DFT results

r²SCAN with HSE06 band edges predicts that La replacing Ca in barytocalcite BaCa(CO3)2 (remark: further charges may be stable) has a 0–0 transition energy for hole capture starting from charge state -1 of 4.73 eV, an E_rel (h⁺ capture at q = -1) of 1.78 eV, an average phonon energy for hole capture in charge state -1 of 97 meV, a S (Huang–Rhys, lower bound) for h⁺ capture at q = -1 of 18.4, a classical energy barrier for hole capture by multiphonon emission at charge -1 of 1.23 eV and a peak emission energy E_em for hole capture at charge -1 (if radiative) of 2.95 eV.